Calculated properties

When a zero-bias junction of w-Al$_{0.86}$Sc$_{0.14}$N(0001) with N-terminated TaN(111) on both sides (interface with P oriented into the electrode, 8 cation planes in the film, ordered zigzag chains of minority cations, film's in-plane lattice imposed on NaCl-type TaN, abrupt monodomain model) is calculated with r²SCAN+rVV10 (remark: not checked against measurements; an electrode reconstructed), the density of atomic contacts across the interface between film-side Al and electrode-side Ta is 11.5 per nm², the minimum Al(film)–Ta(electrode) interatomic distance d$_{min}$ is 3.03 Å, the mean contact distance d(Al_film–Ta_electrode) is 3.23 Å, the density of atomic contacts across the interface between film-side Sc and electrode-side Ta is 4.9 per nm², the minimum Sc(film)–Ta(electrode) interatomic distance d$_{min}$ is 3.17 Å and the mean contact distance d(Sc_film–Ta_electrode) is 3.36 Å.